Q: What does r2SCAN meta-GGA give for the (1 0 1) surface of Hf₄NiSn (space group P4/mcc) (6.3-Å-thick slab)?
A: The surface energy is 1.70 J/m².

Q: What does r2SCAN meta-GGA give for the (110) surface of Au3Ag2 (space group I4/mmm) (6.1 Å film)?
A: The surface energy is 1.06 J/m².

Q: What does DFT (PBEsol) give for the (101) surface of Ti4Fe5Ga (space group P4/mmm) (8.6 Å film)?
A: The surface energy is 3.04 J/m².

Task: estimate the MACE-MPA-0 (machine-learned potential) result for the (112̄0) surface of ordered ZnS₀.₇₅Te₀.₂₅ (space group R3m) (3.9-Å-thick slab).
Answer: surface energy 0.21 J/m²

Task: estimate the DFT (PBEsol) result for the (1 0 0) surface of CoMnS₃ (space group P2₁/m) (17.0-Å-thick slab).
Answer: surface energy 0.81 J/m²

Q: What does r2SCAN meta-GGA give for the (112̄0) surface of NiCuAl₂ (space group R3m) (4.1-Å-thick slab)?
A: The surface energy is 1.49 J/m².

Task: estimate the PET-OMat-S (machine-learned potential) result for the (0 0 1) surface of KTlCl₄ (space group I4₁/a) (11.3-Å-thick slab).
Answer: surface energy 0.06 J/m²

Q: What does r2SCAN+rVV10 give for the (010) surface of ZrNbNiP (space group P21/m) (8.9 Å film)?
A: The surface energy is 2.68 J/m².

Q: What does PET-OMat-S (machine-learned potential) give for the (1 0 0) surface of ordered Cd₀.₂Hg₀.₈S₀.₄Se₀.₆ (space group I4̄m2) (8.5-Å-thick slab)?
A: The surface energy is 0.15 J/m².

Task: estimate the SevenNet-l3i5+D3(BJ) (machine-learned potential) result for the (1 0 0) surface of ordered InP₀.₆As₀.₄ (space group C2) (14.1-Å-thick slab).
Answer: surface energy 0.89 J/m²

Q: What does vdW-DF3-opt1 give for the (1 0 0) surface of Sc₂Se (space group Pnma) (3.6-Å-thick slab) (remark: doubtful: it includes the strain energy of another functional's geometry)?
A: The surface energy is 1.17 J/m².

Task: estimate the MACE-MPA-0 (machine-learned potential) result for the (110) surface of BaPt2Sb2 (space group C2/m) (19.1 Å film).
Answer: surface energy 0.54 J/m²